{"formula": "orthorhombic K2SnHfSe4", "sg": "Imma, orthorhombic", "xc": "DFT (PBEsol)", "remark": "doubtful: the gap is so narrow that the bands may be inverted", "directional harmonic mean hole mass ⟨1/mh*⟩⁻¹ [mₑ]": 0.246}
{"formula": "orthorhombic Cu2GaAlSe4", "sg": "Aem2, orthorhombic", "xc": "PET-OMAD-S (machine-learned potential)", "remark": "without LO-TO splitting", "maximum zone-center phonon frequency (no LO-TO splitting) [cm-1]": 378}
{"formula": "tetragonal BaCa2NP", "sg": "P4/mmm, tetragonal", "case": "under 3 GPa", "xc": "DFT-LDA", "cell volume per atom [Å³/atom]": 22}
{"formula": "Pd4AuCuSn4", "sg": "Pm", "xc": "r²SCAN+SOC", "remark": "doubtful: it includes the strain energy of another functional's geometry", "formation enthalpy [eV/atom]": -0.3}
{"formula": "monoclinic CrRu2Rh6", "sg": "C2/m, monoclinic", "xc": "HSEsol", "cell volume per atom [Å³/atom]": 13}
{"formula": "tetragonal Sr2Pd3CuBi4", "sg": "P-4m2, tetragonal", "xc": "r²SCAN+SOC", "mean density of states in a window of roughly ±0.2 eV centred on EF [states/eV per atom]": 0.431}
{"formula": "cubic V3NiN", "sg": "Pm-3m, cubic", "xc": "r2SCAN meta-GGA", "remark": "doubtful: a missing or small moment may come from starting with too little spin, or none", "bulk modulus B [GPa]": 247}
{"formula": "C4H6Se", "sg": "C2/c", "xc": "rVV10", "formation enthalpy [eV/atom]": 0.0}
{"formula": "Pb2SSe", "sg": "P4/mmm", "xc": "r2SCAN meta-GGA", "cell volume per atom [Å³/atom]": 28}
{"formula": "Au", "sg": "Fm-3m", "case": "+0.75% biaxial strain in the (111) plane", "xc": "rSCAN", "mean density of states in a window of roughly ±0.2 eV centred on EF [states/eV per atom]": 0.271, "average Fermi velocity [10⁵ m/s]": 14.31, "⟨σ∥⟩ (tension positive) [GPa]": 0.580}
{"formula": "Fe7Mn3PdNi3", "sg": "P4mm", "xc": "r2SCAN meta-GGA", "remark": "doubtful", "single-crystal elastic constant C44 [GPa]": 118.2, "VRH Poisson's ratio": 0.289, "longitudinal acoustic velocity (polycrystalline average) [km/s]": 5.606, "transverse elastic wave velocity in the polycrystal [km/s]": 3.055, "Debye temperature derived from elastic moduli [K]": 437.4}
{"formula": "tetragonal Ca2TiO4", "sg": "P4122, tetragonal", "xc": "r2SCAN meta-GGA", "remark": "doubtful", "directional harmonic mean hole mass ⟨1/mh*⟩⁻¹ [mₑ]": 2.175}